Calculated properties

| Crystal | Symmetry | System | expt. | Theory | Remark | Result |
|---|---|---|---|---|---|---|
| WRh3 intermetallic | P63/mmc, no. 194 | - | - | DFT-r2SCAN | - | DOS within ~0.4 eV of EF 0.683 states/eV per atom |
| NbRh3 intermetallic | Pm-3m, no. 221 | - | - | LDA (VWN) | doubtful: the average over energy may be far from the value at the Fermi level itself, and can even change the other way | DOS within ~0.4 eV of EF 0.633 states/eV per atom |
| Ba2YFe3O8 (barium yttrium iron oxide) | P4/mmm, no. 123 | - | ordered moment = 3.8 μB (for Fe, 10 K, neutron diffraction) | r2SCAN+rVV10 | not the ground state | DOS within ~0.4 eV of EF 0.180 states/eV per atom; spin polarization around the Fermi energy -57.13 %; highest spin moment of any atom 3.843 μ_B |
| Zr2TaMoC4 | P1 | neutral Ta-on-Mo antisite, 32-atom cell | - | DFT-PBEsol | - | DOS within ~0.4 eV of EF 0.335 states/eV per atom |
| Hf3S4Te2 | C2/m | Nb substituting for Hf (5-fold site), 1 in 9 | - | HISS | - | DOS within ~0.4 eV of EF 0.167 states/eV per atom |
| Li2MnZrSe4 (lithium manganese zirconium selenide) | P2/m, no. 10 | - | - | DFT-r2SCAN | not the ground state | DOS within ~0.4 eV of EF 0.101 states/eV per atom; spin polarization around the Fermi energy 58.49 %; highest spin moment of any atom 4.511 μ_B |
| Hf2MoPt intermetallic | P4/mmm, no. 123 | Zr-on-Hf substitution, 1 in every 16 substituted | - | DFT-PBEsol | - | DOS within ~0.4 eV of EF 0.643 states/eV per atom |
| Ca3Mg2Ga4 intermetallic | C2/m, no. 12 | - | - | DFT-HSE06 | - | DOS within ~0.4 eV of EF 0.371 states/eV per atom |
| Zr2Pd4ZnAl | P-3m1 | neutral Al vacancy, 72-atom cell | - | DFT-PBEsol | - | DOS within ~0.4 eV of EF 0.579 states/eV per atom |
| 1T-HfTe2 | - | Ir-on-Hf substitution, 1 in every 9 substituted | - | optPBE-vdW | - | DOS within ~0.4 eV of EF 0.262 states/eV per atom |
| ZrPd4Zn5 | P4/mmm | - | - | r2SCAN+SOC | - | DOS within ~0.4 eV of EF 0.407 states/eV per atom |
| MnFeSi2 (manganese iron silicide) | Fm-3m, no. 225 | Ga-on-Si substitution, 1 in every 16 substituted | - | DFT-r2SCAN | - | DOS within ~0.4 eV of EF 0.759 states/eV per atom |
| Pt2NiAl3 intermetallic | R3m, no. 160 | - | - | DFT-r2SCAN | - | DOS within ~0.4 eV of EF 0.476 states/eV per atom |
| Ba2CaMnO6 (barium calcium manganese oxide) | Fm-3m, no. 225 | - | - | optB88-vdW | - | DOS within ~0.4 eV of EF 0.589 states/eV per atom; spin polarization around the Fermi energy 59.92 %; highest spin moment of any atom 1.100 μ_B |
| Ba2Au intermetallic | I41/amd, no. 141 | Pt-on-Au substitution, 1 in every 8 substituted | - | DFT-HSE06 | - | DOS within ~0.4 eV of EF 0.686 states/eV per atom |
| Cu3 P1 Se4 | P-43m, no. 215 | neutral Se antisite on the P site, supercell size: 32 atoms | - | DFT-r2SCAN | - | DOS within ~0.4 eV of EF 0.386 states/eV per atom |